According to DFT (r2SCAN), monoclinic ordered ZrGe0.75Si0.25 (space group Pm, no. 6) has a Bader volume averaged over Zr sites of 15.4 Å³, a Bader volume averaged over Ge sites of 21.8 Å³ and a Bader volume averaged over Si sites of 21.0 Å³.